Simulation summary

When TS2 of H2O2-mediated oxidation of the Al-Sb bond in the AlCl2(H2O)-SbH2 cluster (AlSb model) in aqueous solution (3 further explicit waters, etchant at 1 mol/L, multistep oxidation; at this point: Sb-O forms, Al-Sb breaks, O-O breaks and H transfer) is calculated with B3LYP-D4/C-PCM, the Al-Sb distance (bond to the leaving group) is 2.778 Å and the magnitude of the imaginary frequency is 472 cm-1.
We ran r²SCAN on HSE06 geometries on O-site F next to O-site F in C-type Y$_2$O$_3$ (charge -1, spin 1/2, about C1 symmetry, nucleus: F with 4 Y at 2.34 to 2.49 Å and 1 F at 2.49 Å, part of the defect, 2.34 Å from the atom with the most spin) and found that its net spin on the atom (in its Voronoi cell) is -0.001 electrons.
When [Hf(C$_3$H$_2$O$_4$)$_2$(OH)(H$_2$O)$_2$]⁻(aq) (pentagonal bipyramidal, singlet, ligand bound by 4 carboxyl O; ligand, in any protonation state: malonate) is calculated with B3LYP-D4/C-PCM with no outer waters, the shortest bond length from Hf to the ligand's carboxyl O is 2.127 Å, the longest bond length from Hf to the ligand's carboxyl O is 2.174 Å, the bond length from Hf to hydroxide is 1.987 Å and the bond length from Hf to water is 2.305 Å.
When a Zn atom (bonded to 5 O; to 4 O without the defect; 2.44 Å from the defect) at interstitial H (charge -1; as a hydroxyl; nearest metals Zn at 2.2 Å, Zn at 2.4 Å, Zn at 2.5 Å, Zn at 2.6 Å and Zn at 2.7 Å) in amorphous oxide of Ga and Zn in the atomic ratio 1:2 is calculated with LAK on r²SCAN geometries (remark: such values missed their lab check; a learned potential made the glass; metals trap two of the electrons, and in HSE06 such forms are almost never as stable as charge +1; includes a lasting rearrangement of the glass), the quadrupole coupling C_Q of ⁶⁷Zn is 11.3 MHz.
When the reaction O-H* + BH3 → O-BH2* + H2 (first ligand exchange) on hydroxylated monoclinic HfO$_2$ ($\bar{1}$11) with terminal and bridging OH densities of 2.3 and 2.3 nm⁻² respectively (simulation cell of area 1.31 nm²) is calculated with r²SCAN+rVV10 (remark: other bonds change too), the change in the cell's outward dipole (at the transition state, from the surface before the step) is 0.07 e Å, the highest occupied level of the slab (after the step, with any gaseous product gone, relative to vacuum) is -6.88 eV, the lowest unoccupied level of the slab (after the step, with any gaseous product gone, relative to vacuum) is -2.23 eV and the change in the cell's outward dipole (after the step, with any gaseous product gone, from the surface before the step) is -0.03 e Å.
When Zn-S bond breaking by acid hydrolysis (H$_3$O⁺, aqueous) in the Zn(OH)(H$_2$O)$_2$-SH cluster model of ZnS (3 additional explicit water molecules, 1 M etchant, hydrolysis) is calculated with B3LYP-D4/C-PCM (remark: this method missed its lab check; the metal has fewer neighbors than in many solids, so may react far more easily than its film; the metal may hold too few waters; ωB97M-V's barriers on metals are below measured ones), the Gibbs energy rise at 25 °C (between the two points that set ωB97M-V's barrier) is 71.6 kJ/mol.
We ran LAK on r²SCAN geometries on an O atom (bonded to 1 Ga and 3 Zn; 2.84 Å from the defect) at an O vacancy (charge +2; the missing O was bonded to 2 Ga and 1 Zn; nearest metals Zn at 2.0 Å, Ga at 2.2 Å, Ga at 2.9 Å, Zn at 3.3 Å and Ga at 3.5 Å) in amorphous Ga-Zn oxide (Ga:Zn = 1:1) (remark: such values missed their lab check; a learned potential made the glass) and found that its quadrupole coupling C_Q of ¹⁷O is 1.68 MHz.
We ran optB88-vdW//rev-vdW-DF2 on AlH3(N(CH3)3) adsorbed on Al/Cu-terminated η2-CuAl(001) (axes b < c < a) (remark: the same calculation in rev-vdW-DF2 missed its lab check) and found that its adsorption energy (negative if bound) is -2.17 eV and its formation energy (against Al(s), CH4(g), NH3(g) and H2(g)) is 0.21 eV.
We ran r²SCAN+rVV10 on one V atom on free-standing monolayer 1T-TiS2 with one S vacancy in the upper face (where it lands from above, in a periodic sheet of 47 atoms) and found that its work function (on the atom's side) is 5.22 eV.
We ran r2SCAN on Si-site Nb impurity at the 90-degree Shockley partial dislocation in Si [#227] (Burgers vector 1/6⟨112⟩, line along ⟨110⟩, glide plane (111), core structure: glide set, with the double-period reconstruction, one defect per 15.4 Å of line) (remark: this method missed its lab check) and found that its binding energy to the dislocation (positive if they attract, charge 0) is 1.40 eV, its binding energy to the dislocation (positive if they attract, charge +1) is 1.26 eV and its binding energy to the dislocation (positive if they attract, charge -1) is 1.27 eV.
When the ligand transfer Cl* + Al(CH3)3 → CH3* + AlCl(CH3)2, which hands CH3 to a top Ga atom (originally bonded to 3 N and 2 Cl) on GaN(0001), with three Cl for every four top Ga atoms (1.05 nm² cell) is calculated with HSE06-D3(BJ)//r²SCAN+rVV10 (remark: r2SCAN+rVV10 missed its lab check on barriers; the polar slab has an unscreened field; the saddle may be that of another motion), the activation barrier (from the start of the path) is 0.69 eV, the transition-state energy (relative to the separated reactants) is 0.16 eV, the reverse barrier (from the adsorbed products) is 1.33 eV and the overall barrier (largest rise from any state to a later one, desorption included) is 0.69 eV.
We ran PBEsol on the band of the O-C stretch of CH3 bonded to O (mixed with the bend of CH bonded to two C and Hf; 2 modes per cell) at the reacting site after the step O-H* + Hf(MeCp)2Me(OMe) → O-Hf(MeCp)2(OMe)* + CH4 on SiO$_2$(101) (α-cristobalite, 4.9 single silanols/nm²) (simulation cell of 1.6 nm²) (remark: not checked against measurements; another conformer than in r2SCAN+rVV10; the product may have lower forms; rough, from few k-points) and found that its infrared intensity (per cell, summed over both in-plane directions) is 140 km/mol.
When Ga on Zr's site next to Si on Zr's site in monoclinic ZrO2 [P21/c] (charge 0, spin 1/2, about C1 symmetry) is calculated with r²SCAN on HSE06 geometries (remark: a lower, rearranged state exists), the net spin on all the Ga atoms is 0.00 electrons, the net spin on all the O atoms is 1.02 electrons, the net spin on all the Si atoms is -0.01 electrons and the net spin on all the Zr atoms is -0.02 electrons.
We ran harmonic transition-state theory on RPBE//rev-vdW-DF2 on the reaction Zr(CH3O)(MeCp)2* → Zr(CH3O)(MeCp)* + (MeCp)* on Al-terminated D023-ZrAl3(110) (remark: the barrier may be far too high, as the path may not begin at the reactant's lowest pose; no saddle was found on the path) and found that its log10 of the forward rate constant in s⁻¹ (200 °C) is 4.9, its log10 of the forward rate constant in s⁻¹ (300 °C) is 6.6, its log10 of the forward rate constant in s⁻¹ (400 °C) is 7.7 and its log10 of the backward rate constant in s⁻¹ (300 °C, per site at unit coverages) is 2.9.
When the gas-phase dissociation RuCpH(CO) → RuCpH + CO is calculated with CCSD(T)//ωB97X-D3(BJ) (remark: not checked against measurements; some of this molecule's thresholds have a large triples correction), the bond dissociation energy at 0 K is 2.11 eV.
When interstitial Ru in zinc-blende GaP [F-43m] (in the lowest form on its migration path) is calculated with PBEsol (remark: not checked against measurements), the relaxation volume (charge 0) is 6.1 Å³.
We ran PBEsol on antipolar Pbca ZrO$_2$ co-doped with 12.5% Gd on the cation sublattice and 6.25% F on the anion sublattice (fully relaxed Zr$_{28}$Gd$_4$O$_{60}$F$_4$ supercell, one special quasi-random structure) (remark: not checked against measurements) and found that its energy relative to the polar Pca21 phase is -8.2 meV per formula unit.
We ran HSE06 on r²SCAN geometries on an O atom (bonded to 2 In and 2 Zn; 3.60 Å from the defect) at interstitial H (charge +1; as a hydroxyl; nearest metals Ga at 2.6 Å, In at 2.7 Å, In at 2.8 Å, In at 2.9 Å and Zn at 3.3 Å) in amorphous In-Ga-Zn oxide (In:Ga:Zn = 5:1:6) (remark: such values missed their lab check; a learned potential made the glass; the sign means little, as η is near 1) and found that its quadrupole coupling C_Q of ¹⁷O is -2.98 MHz.
We ran HSE06 on r²SCAN geometries on a Ga atom (bonded to 5 O; 3.31 Å from the defect) at an O vacancy (charge +2; the missing O was bonded to 3 Ga; nearest metals Ga at 2.2 Å, Ga at 2.6 Å, Ga at 2.6 Å, Ga at 3.1 Å and Ga at 3.2 Å) in amorphous oxide of In and Ga in the atomic ratio 1:2 (remark: such values missed their lab check; a learned potential made the glass; includes a lasting rearrangement of the glass) and found that its quadrupole coupling C_Q of ⁷¹Ga is 14.1 MHz.
When the band of the symmetric N-H stretch of weakly hydrogen-bonded NH2 bonded to Si (5 modes per cell) at the reacting site before the step N-MoF5* + N2H4 → N-MoF4(NHNH2)* + HF (earlier: MoF6 binds at N-H and loses F as HF; one surface proton had also moved) on (0001) surface of β-Si$_3$N$_4$ bearing 6.0 NH$_2$ and 6.0 NH per square nanometer (simulation cell of 1.5 nm²) is calculated with r²SCAN+rVV10 (remark: such values missed their lab check in r2SCAN+rVV10; rough for a hydrogen-bonded group), the anharmonic wavenumber (Morse estimate) is 3357 cm-1.
When a ZrSe$_2$-supported SnSSe layer (S-Sn-Se bottom to top) in AbC AbC registry (stacking sequence read from the bottom up, capital letters denote anions, lattice-matched by strain) is calculated with optB86b-vdW (remark: not checked against measurements), the valence band maximum relative to the vacuum above is -5.498 eV and the conduction band minimum relative to the vacuum above is -5.313 eV.
We ran r²SCAN-D4/SMD//B3LYP-D4 with no outer waters on the aqueous conversion of [WO(C6H4O2)(C6H5O2)2] (distorted octahedral, singlet, ligand bound by 4 phenolic O and 1 phenolic OH, protonated at coordinated phenolic O and phenolic O) to [WO(C6H4O2)(C6H5O2)2(H2O)] (octahedral, singlet, ligand bound by 4 phenolic O, protonated at phenolic O ×2) (balanced by liquid water; ligand, in any protonation state: catecholate) (remark: not checked against measurements) and found that its standard Gibbs energy change at 25 °C is 11.8 kJ/mol.
We ran DD-RSH-CAM on the Cr interstitial in BiSbTe$_3$ [#10] (atomically ordered alloy) (remark: an unsure finite-size correction; a lower state may be missing; a charge may not be stable; this method missed its lab check on levels) and found that its zero phonon line (hole capture at charge +1) is 0.28 eV, its relaxation energy (hole capture at charge +1) is 0.18 eV, its mean phonon energy (hole capture at charge +1) is 12 meV, its lower bound on the Huang Rhys factor (hole capture at charge +1) is 14.9 and its classical barrier to nonradiative capture (hole capture at charge +1) is 0.01 eV.
When Hf on La's site next to a vacancy of La in hexagonal La2O3 [P-3m1] (charge -3, spin 1/2, about C1 symmetry, nucleus: La with 7 O at 2.32 to 2.90 Å, 3.75 Å from the atom with the most spin) is calculated with HSE06 (remark: not fully relaxed; probably depends on the cell's size; the isotropic part lacks core polarization), the principal ¹³⁹La hyperfine value (smallest in size) is 27.5 MHz, the principal ¹³⁹La hyperfine value (middle in size) is 32.7 MHz and the principal ¹³⁹La hyperfine value (largest in size) is 44.9 MHz.
When the reaction O-H* + LaCp3 → O-La(C5H5)2* + CpH (first ligand exchange) on hydroxylated α-Al$_2$O$_3$(0001), with 15.3 bridging OH per nm² (simulation cell of area 1.37 nm²) is calculated with RPBE//r²SCAN+rVV10 (remark: not checked against measurements), the reaction energy (from the separated reactants to the separated products) is 0.46 eV, the reaction energy (from the separated reactants to the adsorbed products, before desorption) is 0.96 eV and the desorption energy of the gaseous product is -0.50 eV.
When an In atom (bonded to 6 O; to 5 O without the defect; 3.46 Å from the defect) at interstitial H (charge -1; as H on metal; nearest metals Zn at 1.6 Å, Zn at 2.4 Å, In at 2.7 Å, In at 3.3 Å and In at 3.4 Å) in amorphous oxide of In and Zn in the atomic ratio 2:1 is calculated with HSE06 on r²SCAN geometries (remark: such values missed their lab check, which had only other elements; a learned potential made the glass; usually not the lowest form at this charge), the quadrupole coupling C_Q of ¹¹⁵In is -216 MHz.
When cubic ZnS (F-43m) doped with Cl on 1.56% of the S sites (4.0×10²⁰ cm⁻³) (non-SOC calculation, ordered array of neutral impurities, host at its undoped r2SCAN lattice constants) is calculated with TASK on r²SCAN geometries (remark: not checked against measurements), the number of free electrons per dopant is 1.
We ran HSE06 on r²SCAN geometries on Ce_Mg-doped MgZnO$_2$ (Pmc21) at 12.5% site fraction, 2.6×10²¹ Ce/cm³ (neutral dopants arranged periodically in an ordered alloy, fixed undoped r2SCAN cell, without spin-orbit interaction) (remark: not checked against measurements; unreliable, as the coarse k-mesh may polarize the carriers falsely) and found that its spin splitting of the valence band edge (minority minus majority) is 0.000 eV and its spin splitting of the conduction band edge (minority minus majority) is 0.025 eV.
We ran r²SCAN+rVV10 on the etch step (*Ge)2SiCl2 → the surface without it + SiCl2(g) (SiCl2 leaving; once the site has reacted with 1 Cl2) on Cl-terminated Si$_{0.5}$Ge$_{0.5}$(100)-(2×1) with one Cl per dimer atom (at the Si that starts bonded to Cl at 2.03, Cl at 2.09, Ge at 2.37 and Ge at 2.43 Å, whose 2.37 Å bond breaks, whose 2.43 Å bond breaks, 1.22 nm² cell) (remark: includes the strain of a crowded layer; one random arrangement of the alloy) and found that its change in the cell's outward dipole (after the step, with any gaseous product gone, from the surface before the step) is -0.02 e Å.
We ran r²SCAN + T-matrix and Boltzmann transport on Ga-site B in α-Ga$_2$O$_3$ (q = +4, B relaxed off-site, no electron–phonon scattering, defect density 1e20 cm⁻³, isotropic average) (remark: this method missed its lab check on dopants that give free carriers; the defect's scattering is probably a little low; rough, as an atom is too loosely held to be harmonic) and found that its lattice thermal conductivity at 200 K is 12.7 W/(m K), its lattice thermal conductivity at 400 K is 7.69 W/(m K) and its lattice thermal conductivity at 600 K is 5.67 W/(m K).
We ran HSE06 on an O vacancy plus H close to the interface between amorphous SiO$_2$ and β-phase Ga$_2$O$_3$($\bar{2}$01) (distance into β-Ga$_2$O$_3$ from interface 1: 1.0 Å) (remark: one site in one model; the passivant doesn't stay bonded at the defect; an unsure charge correction; its depth differs with its charge; this method missed its lab check) and found that its transition level above valence band of β-Ga2O3 (+3/+1) is 2.86 eV.
We ran PBEsol on rescaled r²SCAN geometries on a free-standing (100) slab, 0.63 nm thick, of Cu$_3$Al [#59] (3-layer slab (a shorter than b), T = 300 K, transport along [001]) (remark: not checked against measurements) and found that its ballistic conductance per width (Fermi level shifted by -0.2 eV) is 8.20 G₀/nm, its ballistic conductance per width (Fermi level shifted by -0.1 eV) is 8.25 G₀/nm, its ballistic conductance per width (Fermi level shifted by +0.1 eV) is 7.79 G₀/nm and its ballistic conductance per width (Fermi level shifted by +0.2 eV) is 7.85 G₀/nm.